Computed values

compound	symmetry	system	functional	HSE06 gap at a Fock exchange fraction of 35% [eV]
iron indium gallium telluride FeIn2GaTe4	C2	share: 35	HSE06 with 35% exact exchange	0.61